Simulation summary

Task: estimate the PBEsol result for SrAu₆F₈ in R3̄, #148.
Answer: ΔHf -1.0 eV/atom

Task: estimate the r2SCAN-L result for Mg₂Cd₃S₄Se in Imm2, #44.
Answer: volume per atom 25 Å3/atom

Task: estimate the TASK result for TiGe in Imm2 (on the lattice of SnGe).
Answer: magnetic moment 0.8 μB per atom

Task: estimate the HSE12s result for Cu₇Ge in Fm3̄m, #225 (remark: without LO-TO splitting).
Answer: maximum zone-center phonon frequency (no LO-TO splitting) 226 cm⁻¹

Task: estimate the r2SCAN result for Ba2CrSbO6 in Fm-3m (+1.5% biaxial strain in the (111) plane).
Answer: magnetic moment 0.3 μB per atom

Task: estimate the r2SCAN result for Mg₂TiSnO₆ in R3, #146 (remark: doubtful).
Answer: electron band mass 1.19 mₑ

Q: What does r2SCAN give for CuAlBi in P63mc?
A: The volume per atom is 22 Å3/atom.

Q: What does PBEsol give for Sn₂Cd₃STe₄ in R3m, #160?
A: The ΔHf is -0.3 eV/atom.

Task: estimate the HSE06 result for Zr3N2O3 in Cmcm.
Answer: calculated band gap 4.1 eV

Q: What does PBEsol give for NiAs-type IrSn in P6₃/mmc, #194 (at 3 GPa)?
A: The lowest ω_opt(Γ) (< 0 if imaginary) is 109.5 cm⁻¹.

Task: estimate the PET-OMat-S (machine-learned potential) result for MgHf3ZrZn in I4/mmm.
Answer: speed of sound (shear waves, polycrystal) 1.860 km/s and Debye temperature from elastic constants 222.4 K

Q: What does PBEsol+D3(BJ) give for RbKLi2Se2 in P4mm?
A: The K0 is 29 GPa.

Q: What does PBEsol give for MgCdHg₄Te₆ in P3m1, #156?
A: The volume per atom is 34 Å3/atom.

Task: estimate the PET-MAD-S 1.6 (machine-learned potential) result for Nb₃Mo₃Al₂C₄ in P3m1, #156.
Answer: K0 192 GPa

Q: What does r2SCAN give for Ba₂Bi₃ in Immm, #71?
A: The maximum distance from Ba to its first-shell neighbors is 3.712 Å.

Task: estimate the r2SCAN result for Sr2SnPbSi in Pm (-2.4% biaxial strain in the (010) plane).
Answer: volume per atom 30 Å3/atom